Simulation summary

Calculations on Ni₇Cu (Fm3̄m) with r2SCAN, for the best-conducting or the mean polarisation yield an energy of the lowest plasmon for the best-conducting or the mean polarisation of 5.00 eV.

With r2SCAN, for the best-conducting or the mean polarisation, we obtain for CaCu9Cd2 (P4/mbm) (remark: above a zero of ε1 at 7.23 eV that is too damped to count) an energy of the lowest plasmon for the best-conducting or the mean polarisation of 10.12 eV.

Calculations on ZrMoN (P4/nmm) with r2SCAN, for the best-conducting or the mean polarisation (remark: above a zero of ε1 at 1.09 eV that is too damped to count) yield an energy of the lowest plasmon for the best-conducting or the mean polarisation of 15.54 eV.

Calculations on Ga₃Te (R3̄m) with r2SCAN+rVV10, for the best-conducting or the mean polarisation yield an energy of the lowest plasmon for the best-conducting or the mean polarisation of 14.68 eV.

With r2SCAN, for the best-conducting or the mean polarisation, we obtain for MgIr2Sn2 (P-3m1) (remark: above a zero of ε1 at 1.84 eV that is too damped to count) an energy of the lowest plasmon for the best-conducting or the mean polarisation of 18.45 eV.

Calculations on TaCo₃Ga₂ (P3̄m1) (wavelength: 555, thickness: 200) with PBEsol, for the best-conducting or the mean polarisation (remark: above a zero of ε1 at 0.31 eV that is too damped to count) yield an energy of the lowest plasmon for the best-conducting or the mean polarisation of 19.39 eV.

With r2SCAN, for the best-conducting or the mean polarisation, we obtain for CaYZn₄ (Imm2) (wavelength: 633, thickness: 10) (remark: above a zero of ε1 at 3.09 eV that is too damped to count) an energy of the lowest plasmon for the best-conducting or the mean polarisation of 12.56 eV.

With r2SCAN, for the best-conducting or the mean polarisation, we obtain for SrNi2Ir3 (P6/mmm) (remark: above a zero of ε1 at 7.21 eV that is too damped to count) an energy of the lowest plasmon for the best-conducting or the mean polarisation of 13.92 eV.

Calculations on ScSi₂ (Cmmm) with r2SCAN, for the best-conducting or the mean polarisation (remark: above a zero of ε1 at 1.25 eV that is too damped to count) yield an energy of the lowest plasmon for the best-conducting or the mean polarisation of 17.18 eV.

With r2SCAN, for the best-conducting or the mean polarisation, we obtain for SrZn₂Sn₂ (P2₁/m) (remark: above a zero of ε1 at 1.57 eV that is too damped to count) an energy of the lowest plasmon for the best-conducting or the mean polarisation of 12.18 eV.

Calculations on LiMn₂Ni₉ (P4/mmm) with r2SCAN, for the best-conducting or the mean polarisation yield an energy of the lowest plasmon for the best-conducting or the mean polarisation of 10.23 eV.

Calculations on NbW5 (Cmmm) with r2SCAN, for the best-conducting or the mean polarisation (remark: above a zero of ε1 at 2.14 eV that is too damped to count) yield an energy of the lowest plasmon for the best-conducting or the mean polarisation of 15.43 eV.

With r2SCAN, for the best-conducting or the mean polarisation, we obtain for BaCdGa₃ (I4̄m2) (remark: above a zero of ε1 at 1.30 eV that is too damped to count) an energy of the lowest plasmon for the best-conducting or the mean polarisation of 11.34 eV.

With r2SCAN, for the best-conducting or the mean polarisation, we obtain for Sc₂Ga₂S (R3̄m) (remark: above a zero of ε1 at 6.41 eV that is too damped to count) an energy of the lowest plasmon for the best-conducting or the mean polarisation of 12.71 eV.

Calculations on NbSi (Cmcm) with r2SCAN, for the best-conducting or the mean polarisation (remark: above a zero of ε1 at 2.21 eV that is too damped to count) yield an energy of the lowest plasmon for the best-conducting or the mean polarisation of 20.25 eV.

Calculations on MgTa₃Fe₈ (P3m1) with r2SCAN, for the best-conducting or the mean polarisation (remark: above a zero of ε1 at 0.38 eV that is too damped to count) yield an energy of the lowest plasmon for the best-conducting or the mean polarisation of 19.80 eV.